Simulation summary

| compound | symmetry | method | mean spacing of neighbouring layers [angstrom] |
|---|---|---|---|
| Pt3S2Se4 | C2/m, no. 12 | PBE+D3(BJ) | 4.781 |
| Bi4Se3Te3 | P2/m | PBE+D3(BJ) | 9.791 |
| MoReS3Se | Pm, no. 6 | r2SCAN+D3(BJ) | 6.242 |
| ordered SnS1.5Se0.5 | C2/m, no. 12 | r2SCAN+D3(BJ) | 6.058 |